PBEsol run on PtLaSb (F-43m), V_Sb^0, cell size N_atoms = 24 finished: average outward displacement of the defect's nearest neighbors = 0.165 angstrom, maximum host-atom displacement = 0.165 angstrom
r2SCAN run on SnGe2SiO8 (Cmmm), neutral O vacancy (next to 2 Ge and 1 Sn), 24-atom cell finished: average outward displacement of the defect's nearest neighbors = -0.174 angstrom, maximum host-atom displacement = 0.684 angstrom